DFT results

At the TASK level, N on O's site near the interface of Al2O3 on GaN(0001) (0.8 Å into the amorphous Al2O3 from interface 1, the Ga face, (0001), of GaN against Al2O3, at a site bonded to 2 Al + 1 Ga) (remark: one site in one model; shallow levels aren't counted) shows an equilibrium charge state with E$_F$ = E$_{VBM}$ of GaN of 1 e and a lowest-energy charge state with the Fermi level at the GaN CBM of -1 e.
At the HISS level, an H interstitial near the SiO$_2$/GaN(1-100) interface (amorphous SiO$_2$ layer, 3.5 Å away from interface 2, bonded to 1 oxygen when the charge is +1 and to 1 silicon when it is -1) (remark: one site in one model; shallow levels aren't counted; its depth differs with its charge) shows an equilibrium charge state with E$_F$ = E$_{VBM}$ of GaN of 1 e and a lowest-energy charge state with the Fermi level at the GaN CBM of -1 e.
At the TASK level, a near-interface V_Al in a pseudomorphic Al$_{0.5}$Ga$_{0.5}$N/GaN(0001) heterostructure (1.6 Å deep on the Al$_{0.5}$Ga$_{0.5}$N side of interface 1 with Ga-polar (0001) GaN, 4 N neighbours) (remark: one site in one model; shallow levels aren't counted; the defect moves or rebonds away from this site) shows an equilibrium charge state with E$_F$ = E$_{VBM}$ of GaN of 3 e and a lowest-energy charge state with the Fermi level at the GaN CBM of -3 e.
According to r²SCAN, an N vacancy in the near-interface region of Si$_3$N$_4$ on polar-face GaN (Si$_3$N$_4$/GaN interface #1 (Ga-polar, (0001)), 1.5 Å on the amorphous Si$_3$N$_4$ side) (remark: one site in one model; shallow levels aren't counted; the defect moves or rebonds away from this site) has an equilibrium charge state with E$_F$ = E$_{VBM}$ of GaN of 1 e and a lowest-energy charge state with the Fermi level at the GaN CBM of -1 e.
According to HSE06, N on O's site near the interface of Al2SiO5 on GaN(0001) (0.8 Å into the amorphous Al2SiO5 from interface 1, the Ga face, (0001), of GaN against Al2SiO5, at a site bonded to 2 Al + 1 Ga) (remark: one site in one model; shallow levels aren't counted) has an equilibrium charge state with E$_F$ = E$_{VBM}$ of GaN of 2 e and a lowest-energy charge state with the Fermi level at the GaN CBM of -1 e.
According to HISS, an H interstitial near the HfO$_2$/GaN(0001) interface (2.5 Å from interface 1 on the GaN side, Ga-polar GaN(0001)/HfO$_2$, bound to 1 N in the +1 charge state and 3 Ga in the -1 state) (remark: one site in one model; shallow levels aren't counted) has an equilibrium charge state with E$_F$ = E$_{VBM}$ of GaN of 1 e and a lowest-energy charge state with the Fermi level at the GaN CBM of -1 e.
According to HISS, Ga vacancy (V_Ga) near the heterojunction of pseudomorphic Al$_{0.25}$Ga$_{0.75}$N with GaN(0001) (interface 2: N-polar GaN(000-1) in contact with Al$_{0.25}$Ga$_{0.75}$N, site 6.1 Å into Al$_{0.25}$Ga$_{0.75}$N with 4 N neighbours) (remark: one site in one model; shallow levels aren't counted; the defect moves or rebonds away from this site; includes a wider rearrangement of the stack; a broken-symmetry spin state) has an equilibrium charge state with E$_F$ = E$_{VBM}$ of GaN of 4 e and a lowest-energy charge state with the Fermi level at the GaN CBM of -3 e.